At the PBEsol level, Ir 6-atom cluster supported on TiN(111) with a complete NH layer occupying the next layer of N sites (most stable configuration found, no reaction with the surface) (remark: the same calculation in r2SCAN+rVV10 missed its lab check; a larger cell may hold a lower, longer shape; rests on an intact structure that is metastable against reacting with the surface; an idealized termination) shows a binding energy per atom relative to isolated adatoms (positive = bound) of 1.00 eV, a dissociation energy for loss of one atom as an isolated adatom of 2.27 eV, a reaction energy for dissociation into adsorbed fragments of 4 and 2 atoms of 3.47 eV and a reaction energy for dissociation into adsorbed fragments of 3 and 3 atoms of 3.80 eV.
At the HSE06+D3(BJ)//r2SCAN+rVV10 level, a 4-atom Cu cluster on Si(100)-(2×1), with one H on each dimer atom (lowest form found, unreacted with the surface) (remark: the same calculation in r2SCAN+rVV10 missed its lab check; an atom lies within the surface; includes the cost of raising sunken adatoms to the surface; rests on an intact structure that is metastable against reacting with the surface; the flat form isn't level) shows a binding energy per atom relative to isolated adatoms (positive = bound) of 0.57 eV.